Calculated properties

Within DFT (PBEsol), TaSi (#194) (remark: doubtful: it includes the strain energy of another functional's geometry) is found to have a formation energy of 0.29 eV atom⁻¹.
ZrSe (#194) was studied in r2SCAN meta-GGA, where its electronic density of states near the Fermi level (within about 0.4 eV) equals 0.384 states/eV per atom.
a (010)-oriented NbWGe2Si2 surface (#8) (film thickness 4.9 Å) was studied in DFT (PBEsol), where its electronic density of states near the Fermi level (within about 0.2 eV) equals 0.551 states/eV per atom.
Ge3Sn3P6N2 (P-6) was studied in PET-MAD-S 1.6 (machine-learned potential), where its Hill-averaged shear modulus G_H equals 27.73 GPa, its Young's modulus E in the Hill approximation equals 69.24 GPa, its elastic stiffness coefficient c11 equals 84.23 GPa, its elastic stiffness coefficient c12 equals 23.84 GPa, its elastic stiffness coefficient c13 equals 21.95 GPa and its elastic stiffness coefficient c33 equals 111.0 GPa.
Al2SbAs (#160) was studied in DFT (PBE), where its unit-cell edge length a equals 4.226 angstrom, its c-axis lattice parameter equals 20.75 angstrom, its ρ equals 3.890 g/cm^3, its nearest-neighbor distance averaged over all atoms equals 2.541 angstrom and its average nearest-neighbor distance around Sb (CN = 4) equals 2.646 angstrom.
Within PW91, F at the O position (FO) (6-fold site) in Ba2CaMoO6 (#87) (F doping level: 8.33%) is found to have a theoretical largest energy gap near the Fermi level of 2.430 eV and a theoretical E_LUMO − E_HOMO of 0.000 eV.
GeTiO3 (R-3) was studied in WC (remark: doubtful: it includes the strain energy of another functional's geometry), where its formation energy equals -2.33 eV atom⁻¹.
Within DFT (PBE), a (010)-oriented HfTiVN3 surface (#44) (film thickness 8.7 Å) is found to have an electronic density of states near the Fermi level (within about 0.2 eV) of 0.579 states/eV per atom and a spin polarisation in the vicinity of the Fermi level of 11.13 %.
a (010)-oriented CoNiB2 surface (#38) (film thickness 8.6 Å) was studied in DFT (PBEsol), where its E_vac − E_F equals 5.04 eV.
Cl substituting for Se in a sheet of WMoS2Se2 (under +2.25% of biaxial strain in its plane, 25% Cl) was studied in r2SCAN meta-GGA, where its theoretical largest energy gap near the Fermi level equals 1.161 eV and its theoretical E_LUMO − E_HOMO equals 0.000 eV.
a (11-20)-oriented SiSn surface (#186) (slab thickness 8.5 Å, H-passivated) was studied in DFT (PBEsol), where its γ (relative to bulk and molecular H2) equals 0.314 J/m2.
a (10-10)-oriented 2H-carborundum surface (slab thickness 5.4 Å, H-passivated) was studied in DFT (PBE), where its γ (relative to bulk and molecular H2) equals -0.060 J/m2.